Computed values

| Crystal | Case | Functional | Remark | Result |
|---|---|---|---|---|
| α-cristobalite SiO2(101) with 4.9 single silanols per nm² | O atom (in Cl3HOW; bonded to H and W) of the adsorbed product of the step O-WCl4* + H2O → O-WCl3(OH)* + HCl (earlier: WCl5 binds at O-H and loses Cl as HCl), coverage 0.61 per nm² | HSE06 ΔSCF on r2SCAN+rVV10 geometries | its lab check passed, but had no case like this; the product may have lower forms; less sure, as electrons probably drifted into a level that the hole pulls down | core-level O 1s binding energy (from the vacuum level of the adsorbate-free surface, calibrated to one measured line) 538.05 eV; core-level O 1s binding-energy shift (relative to the substrate's own line) 0.10 eV |
| bare monoclinic HfO2(-111) | surface O atom (bonded to 3 Hf, and to Hf of the adsorbate; 0.4 Å below the adsorbate-free surface's top heavy atom; one of 2 alike) beside the adsorbed product of the step HfCp(NMe2)3 → Hf(C5H5)(NMe2)2* + NMe2*, coverage 0.76 per nm² | r2SCAN ΔSCF on r2SCAN+rVV10 geometries | its lab check passed, but had no case like this; the product may have lower forms | core-level O 1s binding energy (from the vacuum level of the adsorbate-free surface, calibrated to one measured line) 535.48 eV; core-level O 1s binding-energy shift (relative to the substrate's own line) -0.01 eV; initial-state part of the O 1s shift (relative to the substrate's own line) 0.10 eV; final-state (screening) part of the O 1s shift (relative to the substrate's own line) -0.11 eV |